| formula | system | method | remark | transition-state Bader charge of the reacting Co atom [e] | transition-state Bader charge of the reacting Mo atom [e] | transition-state Bader charge of the reacting Cl atom [e] |
|---|---|---|---|---|---|---|
| clean Co(0001) | reaction MoCl5 → MoCl4* + Cl* at a full inhibitor layer of bis(dimethylamino)dimethylsilane (bound by SiMe2(NMe2)2 → SiC6H17N2* + ½ H2; 0.7 per nm²), 1.47 nm² cell | r²SCAN+rVV10 | other bonds change too | 0.06 | 1.27 | -0.59 |